DFT results

Compound  Space group  Theory  V/N [Å^3/atom]
CrMo  Fd-3m  LDA  13.0